Within PBEsol, randomly placed Li vacancies in Al3Li (Pm-3m) (5.8 per 100 lattice sites, or 23% of the Li sites) is found to have a density of 2.28 g/cm³ and a volume change from the perfect crystal with as many sites (uncertain by 0.5 points or more) of -1.8 %.
Bis(ethylcyclopentadienyl)ruthenium adsorbed on a full inhibitor layer of pivalic acid (bound by tBuCOOH → C5H9O2* + ½ H2; 3.4 per nm²) on clean copper (111) surface (surface cell area 1.48 nm²) was studied in rev-vdW-DF2//r2SCAN+rVV10 (remark: not checked against measurements), where its molecular adsorption energy (negative if bound) equals -0.49 eV.
amorphous Zr2Al2O7 (over 5 cells of 110 atoms) was studied in r2SCAN+rVV10 (remark: a learned potential made the glass), where its density equals 4.66 g/cm³.
The reaction O-H* + Ru(tmm)(CO)3 → O-Ru(CO)3(tmm·H)* (Ru(tmm)(CO)3 = tricarbonyl(trimethylenemethane)ruthenium) on a-MoO<sub>3</sub> with 4.1 OH/nm² (Mo native oxide model) (10 Pa gas pressure, 1.46 nm² cell) was studied in transition-state theory on rev-vdW-DF2//r2SCAN+rVV10 (remark: this method missed its lab check on sticking probabilities; one patch of a glass that a learned potential made; the product can fall back, so it assumes a further step that takes 1 s), where its log10 of the net rate per site in s⁻¹, ignoring competing reactions (150 °C) equals -2.6, its log10 of the net rate per site in s⁻¹, ignoring competing reactions (250 °C) equals -3.9, its log10 of the net rate per site in s⁻¹, ignoring competing reactions (350 °C) equals -5.4 and its log10 of the net rate per site in s⁻¹, ignoring competing reactions (450 °C) equals -6.5.
the isolated neutral F–Ba diatomic system (best candidate found for the electronic ground state) was studied in scalar-relativistic r2SCAN, where its energy of the next electron configuration found above the lowest (0.35 Å apart) equals 0.05 eV, its energy of the next electron configuration found above the lowest (0.4 Å apart) equals 0.08 eV, its energy of the next electron configuration found above the lowest (0.45 Å apart) equals 0.77 eV, its energy of the next electron configuration found above the lowest (0.5 Å apart) equals 0.03 eV, its energy of the next electron configuration found above the lowest (0.6 Å apart) equals 0.18 eV and its energy of the next electron configuration found above the lowest (0.7 Å apart) equals 0.62 eV.
Within B2GP-PLYP-D3(BJ)//ωB97X-D3(BJ), F-atom loss on electron ionization of gaseous TaF<sub>5</sub>(NH<sub>3</sub>) (products: TaF<sub>4</sub>(NH<sub>3</sub>)⁺ + F + 2 e⁻) (remark: not checked against measurements) is found to have a thermochemical threshold energy at 0 K of 12.75 eV.
Within optB88-vdW//rev-vdW-DF2, the reaction CH3CH2CH2C* → CH3CH2CHC* + H* on Si-terminated ZrSi2(021) (axes c < a < b) (remark: not checked against measurements) is found to have a reaction energy (each species adsorbed separately) of 0.05 eV.
Within ωB97X-D3(BJ), gaseous CoOF2⁺ (triplet, cation of: difluorooxocobalt) (remark: lacks the spin-orbit correction) is found to have a harmonic wavenumber (mode 1 of 6 in ascending order) of 75 cm-1, a harmonic wavenumber (mode 2 of 6 in ascending order) of 98 cm-1, a harmonic wavenumber (mode 3 of 6 in ascending order) of 137 cm-1, a harmonic wavenumber (mode 4 of 6 in ascending order) of 274 cm-1, a harmonic wavenumber (mode 5 of 6 in ascending order) of 737 cm-1 and a harmonic wavenumber (mode 6 of 6 in ascending order) of 881 cm-1.
gaseous Ru(iPrCp)2 (name: bis(isopropylcyclopentadienyl)ruthenium) was studied in binary-encounter-Bethe (BEB) theory on Hartree-Fock orbitals with an ωB97M-V threshold (remark: not checked against measurements; Hartree-Fock's electronic state may differ from DFT's), where its peak total electron-impact ionization cross section equals 43.5 Å² and its electron energy at the peak of the ionization cross section equals 74 eV.
Within RPBE//r2SCAN+rVV10, the reaction O-H* + SiH(NMe2)3 → O-SiH(NMe2)2* + HNMe2 (first ligand exchange) on hydroxylated bixbyite In<sub>2</sub>O<sub>3</sub>(111) surface with a bridging OH density of 3.4 nm⁻² (1.78 nm² supercell) (remark: not checked against measurements) is found to have an adsorption energy before reaction (negative if bound) of 0.57 eV, a reaction energy (from the separated reactants to the separated products) of -0.29 eV, a reaction energy (from the separated reactants to the separated products, at the best site found) of -0.45 eV, a reaction energy (from the separated reactants to the adsorbed products, before desorption) of -0.09 eV and a desorption energy of the gaseous product of -0.19 eV.
A random atom in non-crystalline In-Ga oxide of metal composition In:Ga = 2:1 (free of defects) was studied in HSE06 ΔSCF on r2SCAN geometries (remark: not checked against measurements; a learned potential made the glass), where its core-level In 3d binding-energy shift (relative to its element's mean in the defect-free film, highest of 4 sites) equals -0.01 eV, its scatter (1σ) of the core-level In 3d binding-energy shift (over 4 sites) equals 0.04 eV, its core-level O 1s binding-energy shift (relative to its element's mean in the defect-free film, mean over 16 sites) equals 0.20 eV, its core-level O 1s binding-energy shift (relative to its element's mean in the defect-free film, lowest of 16 sites) equals -0.69 eV, its core-level O 1s binding-energy shift (relative to its element's mean in the defect-free film, highest of 16 sites) equals 1.05 eV and its scatter (1σ) of the core-level O 1s binding-energy shift (over 16 sites) equals 0.57 eV.
Within TASK, CaPt<sub>5</sub> (P6/mmm) (remark: not checked against measurements) is found to have a ballistic conductance per area (across the (0001) plane) of 0.716 ×10¹⁵ S/m², a ballistic conductance per area (across the (10-10) plane) of 0.498 ×10¹⁵ S/m², a ballistic conductance per area (across the (11-20) plane) of 0.509 ×10¹⁵ S/m², a ballistic conductance per area (across the (10-11) plane) of 0.696 ×10¹⁵ S/m² and a ballistic conductance per area (mean over all planes) of 0.629 ×10¹⁵ S/m².